amorphous In-Ga-Zn-O (In:Ga:Zn = 2:1:1), Zn atom (bonded to 4 O; 3.62 Å from the defect) at an O vacancy holding one H (charge -1; as H on metal; the missing O was bonded to 1 In, 1 Ga and 1 Zn; nearest metals Zn at 1.9 Å, In at 2.2 Å, Ga at 2.4 Å, Ga at 3.0 Å and Ga at 3.4 Å); r²SCAN (remark: such values missed their lab check; a learned potential made the glass; metals trap two of the electrons, and in HSE06 such forms are almost never as stable as charge +1; includes a lasting rearrangement of the glass); electric quadrupole interaction constant C_Q(⁶⁷Zn): 20.5 MHz; quadrupolar asymmetry parameter η$_Q$: 0.80
amorphous In-Ga-Zn-O (In:Ga:Zn = 2:1:2), Zn atom (bonded to 5 O at 1.97 to 2.20 Å), sample 1, generated by quenching, no defect introduced; r²SCAN (remark: such values missed their lab check; a learned potential made the glass; the sign means little, as η is near 1); electric quadrupole interaction constant C_Q(⁶⁷Zn): 22.9 MHz; quadrupolar asymmetry parameter η$_Q$: 0.98
am-InGaZnO$_4$, Zn atom (bonded to 4 O at 1.92 to 2.15 Å), sample 1, generated by quenching, no defect introduced; LAK on r2SCAN geometries (remark: such values missed their lab check; a learned potential made the glass; the sign means little, as η is near 1); electric quadrupole interaction constant C_Q(⁶⁷Zn): 27.1 MHz
amorphous In-Ga-Zn oxide (In:Ga:Zn = 5:1:6), Zn atom (bonded to 4 O; 3.28 Å from the defect) at an O vacancy holding two H (charge 0; as two H on metals; the missing O was bonded to 1 In, 1 Ga and 1 Zn; nearest metals Zn at 1.9 Å, Ga at 1.9 Å, In at 2.3 Å, Zn at 3.4 Å and Zn at 3.5 Å); HSE06 on r2SCAN geometries (remark: such values missed their lab check; a learned potential made the glass); electric quadrupole interaction constant C_Q(⁶⁷Zn): 41.1 MHz
indium zinc oxide (amorphous, 1 In per 1 Zn), Zn atom (bonded to 3 O; to 4 O without the defect; 2.11 Å from the defect) at an O vacancy (charge 0; the missing O was bonded to 2 In and 2 Zn; nearest metals Zn at 1.6 Å, In at 2.0 Å, Zn at 2.1 Å, In at 2.3 Å and Zn at 3.4 Å); HSE06 on r2SCAN geometries (remark: such values missed their lab check; a learned potential made the glass; it may ionize in a larger cell; the sign means little, as η is near 1); electric quadrupole interaction constant C_Q(⁶⁷Zn): -40.4 MHz
indium zinc oxide (amorphous, 1 In per 3 Zn), Zn atom (bonded to 4 O; 3.89 Å from the defect) at an O vacancy holding two H (charge +2; as one H on metal and a hydroxyl; the missing O was bonded to 2 In and 2 Zn; nearest metals Zn at 1.8 Å, Zn at 2.3 Å, In at 2.5 Å, In at 2.6 Å and Zn at 2.8 Å); r²SCAN (remark: such values missed their lab check; a learned potential made the glass); electric quadrupole interaction constant C_Q(⁶⁷Zn): 16.3 MHz; quadrupolar asymmetry parameter η$_Q$: 0.73
amorphous In-Ga-Zn-O (In:Ga:Zn = 1:3:6), Zn atom (bonded to 4 O; 2.05 Å from the defect) at an O vacancy holding one H (charge -1; as H on metal; the missing O was bonded to 2 Ga and 2 Zn; nearest metals Ga at 1.3 Å, Zn at 1.8 Å, Zn at 2.0 Å, Zn at 3.1 Å and Ga at 3.6 Å); r²SCAN (remark: such values missed their lab check; a learned potential made the glass; metals trap two of the electrons, and in HSE06 such forms are almost never as stable as charge +1; includes a lasting rearrangement of the glass; the sign means little, as η is near 1); electric quadrupole interaction constant C_Q(⁶⁷Zn): 19.5 MHz; quadrupolar asymmetry parameter η$_Q$: 0.93
gallium zinc oxide (amorphous, 1 Ga per 5 Zn), Zn atom (bonded to 4 O at 1.94 to 2.19 Å), sample 1, generated by quenching, no defect introduced; r2SCAN with semicore states (remark: such values missed their lab check; a learned potential made the glass); electric quadrupole interaction constant C_Q(⁶⁷Zn): 23.9 MHz
amorphous In-Ga-Zn-O (In:Ga:Zn = 4:2:3), Zn atom (bonded to 4 O at 1.88 to 2.15 Å), sample 5, generated by quenching, no defect introduced; r²SCAN (remark: such values missed their lab check; a learned potential made the glass); electric quadrupole interaction constant C_Q(⁶⁷Zn): -29.3 MHz; quadrupolar asymmetry parameter η$_Q$: 0.43
gallium zinc oxide (amorphous, 1 Ga per 1 Zn), Zn atom (bonded to 4 O; 2.94 Å from the defect) at an O vacancy holding one H (charge +1; as H on metal; the missing O was bonded to 2 Ga and 2 Zn; nearest metals Ga at 1.8 Å, Zn at 2.0 Å, Ga at 2.5 Å, Zn at 2.7 Å and Zn at 2.9 Å); HSE06 on r2SCAN geometries (remark: such values missed their lab check; a learned potential made the glass; the sign means little, as η is near 1); electric quadrupole interaction constant C_Q(⁶⁷Zn): -31.7 MHz
gallium zinc oxide (amorphous, 1 Ga per 2 Zn), Zn atom (bonded to 4 O at 1.90 to 2.21 Å), sample 2, generated by quenching, no defect introduced; LAK on r2SCAN geometries (remark: such values missed their lab check; a learned potential made the glass); electric quadrupole interaction constant C_Q(⁶⁷Zn): 27.1 MHz
indium zinc oxide (amorphous, 1 In per 5 Zn), Zn atom (bonded to 3 O and 1 H; to 4 O without the defect; 1.84 Å from the defect) at an O vacancy holding one H (charge +1; as H on metal; the missing O was bonded to 1 In and 3 Zn; nearest metals Zn at 1.9 Å, Zn at 2.0 Å, In at 2.4 Å, Zn at 2.8 Å and Zn at 3.1 Å); LAK on r2SCAN geometries (remark: such values missed their lab check; a learned potential made the glass; the sign means little, as η is near 1); electric quadrupole interaction constant C_Q(⁶⁷Zn): -28.2 MHz